Calculations on Ni₂Co₂GeSi (P4mm) (in the Pt₂Ni₂GeSi lattice) with MACE-MPA-0 (machine-learned potential) yield a K_0 of 84 GPa.

With DFT (PBEsol), we obtain for PtFeTi₂ (P4/mmm) a K_0 of 210 GPa.

With PET-MAD-S 1.6 (machine-learned potential), we obtain for Al₄In₂PSb₅ (P3m1) a K_0 of 52 GPa.

Calculations on AlMo₄Ti₅ (P4/mmm) with EAM (force field) yield a K_0 of 146 GPa.

Calculations on PdCoSi₂ (P4mm) with DFT (PBEsol) yield a K_0 of 192 GPa.

With hybrid DFT (HSE06), we obtain for ZnV₄C₂As (P6̄m2) a K_0 of 188 GPa.

With hybrid DFT (HSE06), we obtain for PdLi₂Sr (Cmcm) a K_0 of 26 GPa.

With hybrid DFT (HSE06), we obtain for CuAg₆ (R3̄) a K_0 of 91 GPa.